Simulation summary

When the aqueous cleavage of the Si-O bond of Si(OH)3-OSi(OH)3 (a cluster model of SiO2) by F⁻ (4 further explicit waters, etchant at 1 mol/L, associative path) is calculated with B3LYP-D4/C-PCM (remark: this method missed its lab check), the Gibbs free energy at 25 °C of the upper point relative to the lower point (points taken from the ωB97M-V barrier) is 75.9 kJ mol⁻¹.
We ran PBE0-D3(BJ) on r2SCAN+rVV10 geometries on one HCl molecule in carbon-bridged OSG (SiCOH) with bridging CH2:O = 1:3 (model Si32C16O48H32) (min.-energy site, 1 cell, d(center–nearest atom) = 2.56 Å in pristine glass, min. contact d(H···O) = 1.74 Å) (remark: not checked against measurements; the glass is a bond-switching model) and found that its insertion energy (from the gas phase, negative when bound) is -0.47 eV.
We ran PBEsol + non-self-consistent spin-orbit coupling on rescaled r2SCAN geometries on a freestanding (111) thin film (t = 1.18 nm) of Mo (molybdenum) in Im-3m, cubic (13 monolayers, 300 K, transport along [1-21]) (remark: not checked against measurements) and found that its width-normalised ballistic conductance for a chemical potential shift of -0.2 eV is 10.1 G₀/nm, its width-normalised ballistic conductance for a chemical potential shift of -0.1 eV is 9.26 G₀/nm, its width-normalised ballistic conductance for a chemical potential shift of +0.1 eV is 6.58 G₀/nm and its width-normalised ballistic conductance for a chemical potential shift of +0.2 eV is 8.22 G₀/nm.
When C2/m β-Ga2O3 with 2.5% Sb substitution on the Ga sublattice (9.5×10²⁰ dopants/cm³) (ordered neutral dopants, site CN = 6 (O neighbors), undoped-host lattice (r2SCAN), site sym. m, w/o SOC) is calculated with r2SCAN (remark: not checked against measurements; the conduction band edge is ill-defined), the doping-induced shift of the lowest level of the split conduction band edge is -0.926 eV, the unfolded spectral weight of the lowest component of the split conduction band minimum is 40 %, the ΔE_C on doping, 2nd-lowest sublevel of the split edge is 0.429 eV and the spectral weight of the second-lowest level of the split conduction band edge is 59 %.
We ran rev-vdW-DF2 on atomic Si overlayer on the Co-Si co-terminated (100) face of CoSi (slab cell with a surface area of 1.17 nm²) (remark: at best metastable in rev-vdW-DF2) and found that its Φ(θ = 16.2 nm⁻²) is 4.51 eV and its average QTAIM (Bader) charge per adsorbate at 16.2 nm⁻² is 0.08 e.
When an H atom (neighbours Zn at 1.66 Å (which has 3 O), Zn at 1.67 Å (3 O); nearest O at 2.29 and 2.61 Å) at interstitial H (charge -1; as H on metal; nearest metals Zn at 1.7 Å, Zn at 1.7 Å, In at 2.7 Å, In at 3.0 Å and Zn at 3.0 Å) in a-InZnO (In:Zn = 1:5) is calculated with r2SCAN (remark: such values missed their lab check, which had only other elements; a learned potential made the glass; usually not the lowest form at this charge), the nuclear quadrupole coupling constant C_Q of ²H is 0.066 MHz and the electric-field-gradient (EFG) asymmetry η is 0.45.
We ran PBEsol on r2SCAN geometries on Co diffusion by exchange with a vacancy in NbC (niobium(IV) carbide) in Fm-3m, cubic (substitutional on the Nb site, paired with V_Nb) (remark: not checked against measurements; the ideal crystal is unstable in this method; a lower path may be missing; activation energies built on it missed their lab check) and found that its barrier to long-range 3D migration is 3.85 eV and its highest saddle-point energy for solute jumps, relative to the most stable solute–vacancy pair is 1.10 eV.
When C on the Se site (C_Se) in gamma-indium monoselenide (substitutional site 3a, coordination number 3 with In ligands, mean bond length at the site 2.65 Å) is calculated with DD-RSH-CAM, the (0/−) defect level above the top of the valence band is 0.36 eV and the (0/−) defect level below the bottom of the conduction band is 1.09 eV.
We ran r2SCAN+rVV10 on the reaction [C4H7O2]* + Hf(NMe2)4 → NMe2* + [C4H7O2]Hf(NMe2)3* (Hf(NMe2)4 = tetrakis(dimethylamido)hafnium) at a full inhibitor layer of butanoic acid (bound by nPrCOOH → C4H7O2* + ½ H2; 6.3 per nm²) on bare (0001) face of ruthenium (in-plane cell area 1.57 nm²) (remark: not checked against measurements; a surface atom is drawn up, over an unknown barrier; from a constrained structure, not a true saddle) and found that its TS energy relative to separated reactants is 8.49 eV and its E_TS − E_IS, with the adsorbed state as initial state (IS) is 9.06 eV.
We ran LDA on polar orthorhombic (Pca21) ZrO2 with Gd on 6.25% of the cation sites and compensating vacancies on 1.56% of the O sites (film orientation (111), biaxial strain +1%, one Zr30Gd2O63 SQS, switching path: uniform, via Pbcm, oxygen through the cation planes) (remark: the same calculation in r2SCAN+rVV10 missed its lab check; real films switch at far lower fields) and found that its theoretical intrinsic coercivity from the steepest slope of the polarization-reversal path, forward is 17.2 MV/cm and its E_c (intrinsic, max. path slope, backward) is 16.8 MV/cm.
When a vacancy on the Ga sublattice (V_Ga) in beta-gallia in C2/m, monoclinic (Ga site with 4 O ligands, mean bond length 1.84 Å, net spin moment 2 μB when the charge is +1 and 1 μB when it is 0) is calculated with DD-r2SCAN (remark: the same atoms are lower as another defect; one charge is never the lowest (negative U); such values missed their lab check), the FWHM at 0 K of the luminescence from electron capture by a centre of charge +1 is 0.55 eV.
When a Cl atom (bonded to 3 Cu of the surface) of the adsorbed product of the step MoOCl4 → MoOCl3* + Cl* on adsorbate-free Cu (111) facet (adsorbed at an areal density of 1.14/nm²) is calculated with r2SCAN on r2SCAN+rVV10 geometries (remark: may be in another magnetic state; the product may have lower forms), the atoms-in-molecules (AIM) charge on Cl in the ground state is -0.51 e, the q_Bader(Cl) with the core hole (hole charge included) is -0.01 e and the increase in the adsorbate's Bader electron population with the core hole (an overestimate of the charge transfer) is 0.56.
We ran transition-state theory on r2SCAN+rVV10 on one Kr atom in amorphous sp²-bonded BN (at one cell's bottleneck, in a ring of 7 B and 7 N atoms, centred 1.55 Å from the nearest atom of the undisturbed glass, closest contact Kr to B 2.43 Å) (remark: not checked against measurements; the glass is a bond-switching model; bonds of the glass change; uncertain by an order of magnitude or more; a real film may be far more permeable) and found that its base-10 logarithm of the gas permeability of that cell in mol/(m·s·Pa) at 25 °C in the dilute limit is -94.3, its base-10 logarithm of the gas permeability of that cell in mol/(m·s·Pa) at 200 °C in the dilute limit is -64.8 and its base-10 logarithm of the gas permeability of that cell in mol/(m·s·Pa) at 400 °C in the dilute limit is -49.9.
When Co (cobalt) in P6_3/mmc, hexagonal (compressive loading in the [0001] direction, uniaxial stress state) is calculated with PBEsol (remark: not checked against measurements), the ideal compressive strength σ_c (first local maximum in true stress) is 57.8 GPa, the nominal compressive strain at the stress maximum is 16 % and the ideal strength to Young's modulus ratio is 0.139.
We ran BEEF-vdW on rescaled rev-vdW-DF2 geometries on Ge in place of one Ta atom 3.7 Å below the N-terminated ε-TaN(10-11) surface (remark: the same calculation in rev-vdW-DF2 missed its lab check on pure metals; metastable, as a structure with a displaced host atom lies lower) and found that its substitutional energy of Ge at the Ta site (μ_Ge and μ_Ta from the pure solids) is 5.22 eV.
When the Si-O acid hydrolysis step in PSG wet etching by aqueous H3O⁺ (cluster model Si(OH)3-OPO(OH)2) (3 additional explicit water molecules, 1 M etchant, associative mechanism) is calculated with r2SCAN-D4/SMD//B3LYP-D4 (remark: this method missed its lab check; in ωB97M-V/SMD it lies below a neighboring minimum, so is no barrier from that side; probably too high, as the hydronium must stay beside the bond), the first transition-state free energy referenced to the reactants at infinite separation (silicon–oxygen bond formation, 25 °C) is 33.3 kJ mol⁻¹, the Gibbs free energy change from the isolated reactants to the second transition state (hydrogen transfer) at 25 °C is 37.4 kJ mol⁻¹ and the ΔG‡ for Si-O bond cleavage via TS3 measured from the separated reactants at 25 °C is 46.3 kJ mol⁻¹.
We ran r2SCAN+rVV10 on the reaction O-H* + ZrCp(NMe2)3 → O-Zr(C5H5)(NMe2)2* + HNMe2 (with further changes of bonds; ZrCp(NMe2)3 = (cyclopentadienyl)tris(dimethylamido)zirconium) on amorphous SiO2 surface with an OH density of 4.1 nm⁻² (in-plane cell area 1.45 nm²) (remark: one patch of a glass that a learned potential made; other bonds change too; the slab has a lower form) and found that its bond distance of the new Zr-O bond in the final state is 1.97 Å.
When a free-standing (111) film of 3 cation layers cut from polar orthorhombic (Pca21) HfO2 (polar axis c, 1×2 cell, with 1 × (O²⁻ added on the positive face and O²⁻ taken off on the negative face) per 90 Å² cell) is calculated with r2SCAN+rVV10 (remark: not checked against measurements), the average cation Bader charge in cation layer 1 (counted from the positive polar surface) is 2.63 e, the average cation Bader charge in cation layer 2 (counted from the positive polar surface) is 2.66 e and the average cation Bader charge in cation layer 3 (counted from the positive polar surface) is 2.63 e.
We ran rev-vdW-DF2//r2SCAN+rVV10 on the reaction C2F3O2* + H2 → CF3COOH + H* at a full inhibitor layer of CF3COOH (bound by CF3COOH + OH* → C2O2F3* + H2O; 3.6 per nm²) on amorphous Al2O3 with 7.2 OH per nm² (1.11 nm² cell) (remark: r2SCAN+rVV10 missed its lab check on layers' densities and losses; one patch of a glass that a learned potential made; the slab has a lower form) and found that its E_TS − E_IS, with the adsorbed state as initial state (IS) is 1.96 eV, its TS energy relative to separated reactants is 1.84 eV, its reaction energy with the products still adsorbed, referenced to the separated reactants is 1.20 eV, its reaction energy including product desorption, relative to the separated reactants is 1.99 eV and its desorption energy of the gaseous by-product is 0.79 eV.
We ran r2SCAN on r2SCAN+rVV10 geometries on one Xe atom in organosilicate glass (SiCOH) with two methyl groups to three Si (modelled as Si27C18O45H54) (at one cell's lowest site, centred 2.69 Å from the nearest atom of the undisturbed glass, closest contact Xe to H 2.98 Å) (remark: not checked against measurements; the glass is a bond-switching model) and found that its insertion energy (from the gas phase, negative when bound) is 0.12 eV.
When the gas-phase dissociation RuCpCl(CO)2⁻ → RuCpCl(CO)⁻ + CO is calculated with ωB97M-V//ωB97X-D3(BJ) (remark: not checked against measurements), the dissociation energy (T = 0 K) is 0.77 eV.
When the Mg–H complex (Mg_Si–H_i) in 4H-silicon carbide in P6_3mc, hexagonal (4H polytype, charge -1, Cs symmetry, local vibrational mode: the 3rd highest of 3, a bend or wag of H across its bond to C, in a phonon gap) is calculated with r2SCAN, the KE(defect H)/KE(mode) is 0.43, the squared amplitude of the normalized mass-weighted eigenvector on a C atom close to the defect is 0.07 and the polar angle θ of the displacement relative to c (defect H) is 90 °.
When a C atom (in C2HF3O2; bonded to 3 F and C) of reacted CF3COOH (inserted into a surface Si-Si bond) on Si(100)-(2×1), with one Cl on each dimer atom (coverage 0.85 per nm²) is calculated with r2SCAN ΔSCF on r2SCAN+rVV10 geometries (remark: not checked against measurements; other products may be lower; less sure, as electrons probably drifted into a level that the hole pulls down), the C 1s binding energy minus that of C bonded to 3 F and C in gaseous CF3COOH is -1.73 eV and the final-state contribution to the C 1s core-level shift relative to C bonded to 3 F and C in gas-phase CF3COOH is -1.88 eV.
When Cu_Sn defect in a free-standing 1T-SnS2 monolayer is calculated with r2SCAN+rVV10+SOC (remark: such values missed their lab check), the (0/−) defect level above the top of the valence band is 1.08 eV, the (0/−) defect level below the bottom of the conduction band is 0.88 eV, the defect level ε(0/-1) with respect to the vacuum level is -6.03 eV, the (−/2−) defect level above the top of the valence band is 2.44 eV, the (−/2−) defect level below the bottom of the conduction band is -0.49 eV and the defect level ε(-1/-2) with respect to the vacuum level is -4.67 eV.
We ran ωB97M-V without VV10//ωB97X-D3(BJ) on gaseous GaH2(SMe) (name: dihydrido(methanethiolato)gallium) and found that its permanent dipole moment is 1.36 D.
When Si in place of one Ti atom 4.2 Å below the Al-terminated γ-TiAl(110) surface (indices of the four-atom cell) is calculated with RPBE on rescaled rev-vdW-DF2 geometries (remark: the same calculation in rev-vdW-DF2 missed its lab check on pure metals), the substitutional energy of Si at the Ti site (μ_Si and μ_Ti from the pure solids) is 0.04 eV.
We ran PBE0-D3(BJ)//ωB97X-D3(BJ) on the gas-phase dissociative electron attachment e⁻ + WCp2H → WCp2⁻ + H (remark: not checked against measurements) and found that its thermodynamic threshold (T = 0 K) is 2.64 eV.
We ran spin-polarized r2SCAN+rVV10 on geometries relaxed without spin on a shorted capacitor of polar (Pca21) Hf0.5Zr0.5O2 (111) between V(111) electrodes (6 cation planes thick, ordered alloy, bcc V strained to fit the film, abrupt single-domain model, polarization counted from cubic fluorite) (remark: the same calculation in r2SCAN+rVV10 missed its lab check; an electrode reconstructed; includes any change in the interface's bonding) and found that its switching-induced shift of the electron injection barrier (P away from minus toward the electrode) is -0.21 eV.
We ran CCSD(T)//ωB97X-D3(BJ) on the gas-phase dissociative electron attachment e⁻ + Ti(OMe) → Ti + OCH3⁻ (remark: not checked against measurements; a ground state's spin is unsure) and found that its thermodynamic threshold (T = 0 K) is 2.35 eV.
We ran r2SCAN+rVV10 on atomic N adsorbed on hydroxylated wurtzite ZnO(0001), with 5.6 bridging OH per nm² (areal density of adsorbates: 0.92 nm⁻²) (remark: the slab has an unscreened polarization field; a bond of the surface opens) and found that its d_min(N_ads-Zn_surf) is 2.02 Å and its d_min(N_ads-O_surf) is 1.39 Å.
When a Zn atom (neighbours O at 1.96, 2.00 and 2.00 Å; H at 1.69 and 2.07 Å; nearest metal Ga at 2.94 Å; 1.69 Å from the defect) at an O vacancy holding two H (charge 0; as two H on metals; the missing O was bonded to 1 In, 1 Ga and 2 Zn; nearest metals Zn at 1.7 Å, Ga at 1.9 Å, Zn at 2.3 Å, In at 2.4 Å and Zn at 3.5 Å) in amorphous In-Ga-Zn oxide (In:Ga:Zn = 1:3:2) is calculated with LAK ΔSCF on r2SCAN geometries (remark: not checked against measurements; a learned potential made the glass), the Zn 2p XPS binding energy shift vs. the mean over Zn atoms in the defect-free film is -0.12 eV.
When Zn on Al's site next to a vacancy of N in wurtzite AlN in P63mc (in its lowest form at each charge) is calculated with HSE06 (remark: not checked against measurements), the lowest principal elastic dipole moment at charge 0 (positive sign: defect expands the lattice) is 0.2 eV, the median of the three elastic dipole tensor eigenvalues for the defect with charge 0 (positive when the crystal tends to expand) is 1.6 eV and the largest eigenvalue of the defect force-dipole tensor at charge 0 (positive when the defect expands the lattice) is 2.2 eV.